Computed values

## NaZnP (#62)
r2SCAN, averaged at 300 K results
average hole effective mass: 0.77 m₀

## ZnAsS3 (#12)
r2SCAN, averaged at 300 K results
average hole effective mass: 0.83 m₀

## scheelite-type PbMoO4
r2SCAN, averaged at 300 K results
average hole effective mass: 1.57 m₀

## Ba3AsN (P63/mmc)
a calculation of effective masses (r2SCAN on HSE06's structure, without spin-orbit coupling) results
average hole effective mass: 0.39 m₀
electron effective mass for density of states calculations: 0.80 m₀
effective electron mass m_n* in the direction of lowest mass: 0.34 m₀
largest principal value of the conduction-band effective mass tensor: 1.28 m₀
vertical energy gap from the conduction band edge to the next band up: 0.00 eV
hole DOS mass: 0.39 m₀

## WO3 (P4/nmm)
r2SCAN+D4, averaged at 300 K results
average hole effective mass: 1.61 m₀

## CsPb2Nb3O10 (Pmc21)
r2SCAN, averaged at 300 K results
average hole effective mass: 0.91 m₀

## Nb2S4IBr3 (Cm)
r2SCAN+rVV10, averaged at 300 K results
average hole effective mass: 0.83 m₀

## NaYTe2 (#166)
r2SCAN, averaged at 300 K results
average hole effective mass: 0.547 m₀

## YCr2Ga (#225)
r2SCAN+rVV10, averaged at 300 K results
average hole effective mass: 0.78 m₀

## vacancy-ordered double perovskite Tl2ZrCl6 (Fm-3m)
r2SCAN, averaged at 300 K results
average hole effective mass: 1.90 m₀

## SbSeI (#156)
r2SCAN+rVV10, averaged at 300 K results
average hole effective mass: 0.67 m₀

## NiCr2Se2S2 (#12)
r2SCAN, averaged at 300 K results
average hole effective mass: 0.87 m₀

## SrCdSn2O6 (#146)
r2SCAN, averaged at 300 K results
average hole effective mass: 4.42 m₀

## Hg5As2I4 (#4)
r2SCAN+rVV10, averaged at 300 K results
average hole effective mass: 2.50 m₀

## In6Te2Se7 (#157)
PBE, averaged at 300 K results
average hole effective mass: 1.70 m₀

## MgHgSe2 (I-42d)
r2SCAN+rVV10, averaged at 300 K results
average hole effective mass: 1.00 m₀

## InGa2AlSb4 (#31)
r2SCAN+rVV10, averaged at 300 K results
average hole effective mass: 0.31 m₀

## NaSbO2 (C2/c)
a calculation of effective masses (r2SCAN on HSE06's structure, without spin-orbit coupling) results
average hole effective mass: 1.50 m₀
effective hole mass m_h* along the direction of smallest mass: 0.78 m₀
largest principal effective mass of holes: 2.88 m₀
hole DOS mass: 2.50 m₀
splitting between the top two valence bands at the VBM: 1.25 eV
minimum splitting between the top two valence bands near the VBM: 0.87 eV

## LiFeSe2 (I-42d)
r2SCAN+rVV10, averaged at 300 K results
average hole effective mass: 1.03 m₀

## Ga2GeS4 (#164)
r2SCAN+rVV10, averaged at 300 K results
average hole effective mass: 1.37 m₀

## CsBa2Ta3O10 (#123)
a calculation of effective masses (r2SCAN on HSE06's structure, without spin-orbit coupling) results
average hole effective mass: 2.31 m₀
electron effective mass for density of states calculations: 0.86 m₀
effective electron mass m_n* in the direction of lowest mass: 0.30 m₀
vertical energy gap from the conduction band edge to the next band up: 0.64 eV
hole DOS mass: 4.08 m₀
effective hole mass m_h* along the direction of smallest mass: 1.54 m₀

## alpha-HfNI
r2SCAN, averaged at 300 K results
average hole effective mass: 0.43 m₀

## Zr2N2S (P-3m1)
a calculation of effective masses (r2SCAN on HSE06's structure, without spin-orbit coupling) results
average hole effective mass: 0.50 m₀
electron effective mass for density of states calculations: 0.73 m₀
effective electron mass m_n* in the direction of lowest mass: 0.35 m₀
largest principal value of the conduction-band effective mass tensor: 0.82 m₀
vertical energy gap from the conduction band edge to the next band up: 1.98 eV
hole DOS mass: 0.48 m₀

## RbCa2Ta3O10 (P4/mmm)
r2SCAN, averaged at 300 K results
average hole effective mass: 3.39 m₀